Simulation summary

Formula	Symmetry	Case	Method	Remark	Result
4H-carborundum	P63mc	P on the Si site neighboring a F interstitial defect, 4H polytype, charge +1, spin 1/2, on the quasi-cubic site of Si, about C1 symmetry, nucleus: Si with 4 C at 1.86 to 1.90 Å, 1.9 Å from the atom with the most spin	r²SCAN on HSE06 geometries	this charge is never the stable one	atomic spin population (Voronoi partitioning) -0.003 electrons
alpha-gallium(III) nitride	-	Mn on the Ga site neighboring a F interstitial defect, charge +2, spin 1/2, about Cs symmetry, nucleus: Mn with 4 N at 1.56 to 1.90 Å, part of the defect and with the most spin	r²SCAN on HSE06 geometries	may be spin-contaminated	atomic spin population (Voronoi partitioning) 1.323 electrons
wurtzite aluminium nitride	P63mc	Si on the Al site neighboring an Al vacancy defect, charge -1, spin 1/2, about C1 symmetry, nucleus: Si with 4 N at 1.68 to 1.81 Å, part of the defect, 5.02 Å from the atom with the most spin	HSE	-	atomic spin population (Voronoi partitioning) 0.000 electrons
ZB indium(III) phosphide	-	Sn on the In site neighboring a P vacancy defect, charge +1, spin 1/2, about Cs symmetry, nucleus: P with 3 In at 2.57 Å and 1 Sn at 2.61 Å, 4.83 Å from the atom with the most spin	HSE	this charge is never the stable one	atomic spin population (Voronoi partitioning) 0.029 electrons; s-orbital spin population in the atom's PAW sphere 0.004 electrons; p contribution to the site's PAW-sphere spin magnetisation 0.013 electrons
zinc-blende gallium(III) arsenide	-	Si on the Ga site neighboring an As vacancy defect, charge +1, spin 1/2, about Cs symmetry, nucleus: Si with 3 As at 2.39 Å, part of the defect and with the most spin	PBEsol on HSE06 geometries	this charge is never the stable one	atomic spin population (Voronoi partitioning) 0.351 electrons
monoclinic HfO2	P21/c	Ag on Hf's site, charge 0, spin 1/2, about C1 symmetry, nucleus: Hf with 7 O at 2.04 to 2.25 Å, 3.48 Å from the atom with the most spin	DD-PBE0 on HSE06 geometries	-	atomic spin population (Voronoi partitioning) -0.001 electrons
A-type lanthanum(III) oxide	-	Ti on the La site, charge 0, spin 1/2, about Cs symmetry, nucleus: O with 1 Ti at 1.98 Å and 3 La at 2.36 to 2.37 Å, 1.98 Å from the atom with the most spin	r²SCAN on HSE06 geometries	-	atomic spin population (Voronoi partitioning) 0.040 electrons
diamond-cubic Ge	Fd-3m	W on Ge's site, at the measured lattice, charge 0, spin 1, about Td symmetry, nucleus: Ge with 3 Ge at 2.45 Å and 1 W at 2.48 Å, 2.48 Å from the atom with the most spin, mean of 4 alike	DD-PBE0 on HSE06 geometries	-	atomic spin population (Voronoi partitioning) 0.020 electrons
wurtzite ZnO	P63mc	Cu on Zn's site next to Si on Zn's site, charge +2, spin 1/2, about C1 symmetry, nucleus: Si with 4 O at 1.64 to 1.67 Å, part of the defect, 3.54 Å from the atom with the most spin	r²SCAN on HSE06 geometries	-	atomic spin population (Voronoi partitioning) 0.000 electrons
rutile stannic oxide	P42/mnm	Ni on the Sn site, charge -1, spin 3/2, about D2h symmetry, nucleus: Sn with 6 O at 2.05 to 2.09 Å, 3.67 Å from the atom with the most spin, mean of 4 alike	HSE	the ground state is unsure	atomic spin population (Voronoi partitioning) 0.001 electrons; d-orbital spin population in the atom's PAW sphere 0.002 electrons; f component of the site's PAW-sphere spin magnetisation 0.001 electrons
diamond cubic elemental silicon	-	substitutional Au dopant neighboring a Mn interstitial defect, charge 0, spin 2, about Cs symmetry, nucleus: Si with 4 Si at 2.32 to 2.36 Å, 4.83 Å from the atom with the most spin	r²SCAN on HSE06 geometries	sensitive to the k-mesh	atomic spin population (Voronoi partitioning) 0.045 electrons
monoclinic ZrO2	P21/c	C on O's site next to Ge on Zr's site, charge +1, spin 1/2, on the O site with 4 Zr at a mean 2.21 Å, about C1 symmetry, nucleus: O with 3 Zr at 2.01 to 2.16 Å, 3.11 Å from the atom with the most spin	r²SCAN on HSE06 geometries	this charge is never the stable one	atomic spin population (Voronoi partitioning) 0.017 electrons